{"formula": "In6P4AsSb", "sg": "Cm", "case": "Se substituting for P (site 1 of 4), 12.5% Se", "xc": "DFT-r2SCAN", "calculated E_LUMO − E_HOMO [eV]": 0.000}
{"formula": "ordered Cs0.5Rb0.5O3Cl", "sg": "#160", "xc": "LAK", "remark": "doubtful: it includes the strain energy of another functional's geometry", "E_form [eV per atom]": -0.9}
{"formula": "Al8Cu3Pt2Co3", "sg": "#25", "xc": "DFT-PBEsol", "cell parameter a [Å]": 2.909, "cell parameter along the b axis [Å]": 5.911, "c [Å]": 11.77, "density ρ [g cm⁻³]": 7.989, "average distance from each atom to its closest neighbor [Å]": 2.507, "average distance from Pt to its 14 nearest neighbors [Å]": 2.778}
{"formula": "HfZrGe2O8", "sg": "Cm", "xc": "DFT-r2SCAN", "remark": "doubtful: it includes the strain energy of another functional's geometry", "E_form [eV per atom]": -2.7}
{"formula": "CoMoTa2", "sg": "#225", "xc": "MACE-MPA-0 (machine-learned potential)", "longitudinal wave velocity of the polycrystalline aggregate [km/s]": 5.137, "aggregate shear-wave velocity V_S [km/s]": 2.567, "Debye temperature Θ_D from the average sound velocity [K]": 343.6}
{"formula": "(010) ordered Sc0.5Al0.5N surface", "sg": "#12", "case": "slab thickness = 4.5 Å", "xc": "DFT-PBEsol", "conduction band minimum below the vacuum level [eV]": 3.5}
{"formula": "BN", "sg": "P-6m2", "case": "sheet, 2 layers", "xc": "DFT-PBEsol", "effective mass of electrons [m₀]": 0.50}
{"formula": "zincblende Si0.5Ge0.5", "xc": "PET-OMat-S (machine-learned potential)", "bulk modulus K [GPa]": 72}